## Bi2Dy4S9 [Pnma]
r²SCAN shifted to the HSE06 gap results
n_a(589 nm): 3.53
b-axis refractive index at 589 nm: 3.30
refractive index n_c at 589 nm: 3.33

## HoSc2Se6Tl3 [C2/m]
r²SCAN+rVV10 shifted to the HSE06 gap results
n_a(589 nm): 3.15
b-axis refractive index at 589 nm: 3.16
refractive index at 589 nm normal to the ab plane: 3.39

## Cs3PaSe4 [Cmmm]
r²SCAN+rVV10 shifted to the HSE06 gap results
n_a(589 nm): 2.18
b-axis refractive index at 589 nm: 2.45
refractive index n_c at 589 nm: 2.42

## Al2SnO4 [Ama2]
r²SCAN shifted to the HSE06 gap results
n_a(589 nm): 1.90
b-axis refractive index at 589 nm: 1.84
refractive index n_c at 589 nm: 1.94

## C8H4BrNO3 [Pna21]
r²SCAN+rVV10 shifted to the HSE06 gap results
n_a(589 nm): 1.94
b-axis refractive index at 589 nm: 1.93
refractive index n_c at 589 nm: 1.93

## H4SeSi [Amm2]
r²SCAN+rVV10 shifted to the HSE06 gap results
n_a(589 nm): 2.03
b-axis refractive index at 589 nm: 1.70
refractive index n_c at 589 nm: 1.81

## BaMgGeSe4 [P21/m]
r²SCAN+rVV10 shifted to the HSE06 gap results
n at 589 nm along the indicatrix axis 25° from the crystallographic c axis: 2.57
b-axis refractive index at 589 nm: 2.59
n(589 nm) at 40° from the a axis: 2.63

## SrMg2Br6 [P-31m]
r²SCAN+rVV10 shifted to the HSE06 gap results
n(E ⊥ c) at 589 nm: 1.84
refractive index n_c at 589 nm: 1.83

## BaO3PtSr [C2/m]
r²SCAN shifted to the HSE06 gap results
refractive index n_c at 589 nm: 2.29
refractive index along a* (λ = 589 nm): 2.39
b-axis refractive index at 589 nm: 2.55

## MnO6PoRa [P312]
r²SCAN shifted to the HSE06 gap results
n(E ⊥ c) at 589 nm: 2.26
refractive index n_c at 589 nm: 2.06

## AuCa2ClO2 [R-3m]
r²SCAN shifted to the HSE06 gap + SOC results
n(E ⊥ c) at 589 nm: 2.12
refractive index n_c at 589 nm: 2.02

## SrHfS3 [Pmc21]
r²SCAN shifted to the HSE06 gap results
n_a(589 nm): 3.07
b-axis refractive index at 589 nm: 3.17
refractive index n_c at 589 nm: 3.17